We ran DFT (r2SCAN) on Cd6S5Se (R3m) and found that its theoretical energy gap is 1.20 eV.

When ordered Ba0.5Sr0.5Ca2P2 (C2/m) is calculated with Hartree-Fock, the theoretical energy gap is 7.51 eV.

We ran hybrid DFT (HSE06) on SrW2Se6 (C2/m) and found that its theoretical energy gap is 0.99 eV.

When SrCuSe2 (Cmcm) (+2.4% biaxial strain in the (001) plane) is calculated with hybrid DFT (HSE06), the theoretical energy gap is 0.00 eV.

When Ni2AuZn (P4/mmm) is calculated with HISS (remark: doubtful: the cell isn't fully relaxed), the theoretical energy gap is 0.00 eV.

When AgAuNiIn (P3m1) is calculated with DFT (r2SCAN), the theoretical energy gap is 0.00 eV.

We ran GW (G₀W₀@r²SCAN) on ZnY2GeN4 (I-42m) and found that its theoretical energy gap is 1.69 eV.

We ran DFT (PBEsol) on beta-MnO2 (-0.75% biaxial strain in the (001) plane) and found that its theoretical energy gap is 0.00 eV. Experiment gives unstrained MnO2 (pyrolusite, P42/mnm) a band gap of 0.25 eV.

When AlPO4 (P6422) (+1% biaxial strain in the (0001) plane) is calculated with HSE06@PBE, the theoretical energy gap is 7.44 eV. Experiment gives unstrained AlPO4 (phase not stated) an optical gap of 8.1 eV.

We ran DFT (PBEsol) on Ag2ZnSiS4 (Pc) (-1.5% uniaxial strain along [010]) and found that its theoretical energy gap is 1.68 eV. When unstrained Ag2ZnSiS4 (Pc) is measured, the optical gap is 3.28 eV.

When TiWCo5Pt (Pmm2) is calculated with mBEEF, the theoretical energy gap is 0.00 eV.

When BaAl2HfO6 (P4/mmm) is calculated with HSE06@PBE, the theoretical energy gap is 3.85 eV.